Calculated properties

According to HISS, O vacancy with 2 added H atoms near the amorphous Al2O3/amorphous InGa3Zn2O8 interface (a-Al2O3 side of interface 1, d = 1.2 Å) (remark: one site in one model; the glass itself may hold the carrier; the passivant doesn't stay bonded at the defect; includes a wider rearrangement of the stack; its depth differs with its charge; the same calculation in HSE06 missed its lab check) has an ε(+4/+2) − E_VBM, a-InGa3Zn2O8 of 3.12 eV.